- AlGa4PAs4 (space group Cm): SevenNet-l3i5+D3(BJ) (machine-learned potential) Debye temperature from elastic wave velocities 300.0 K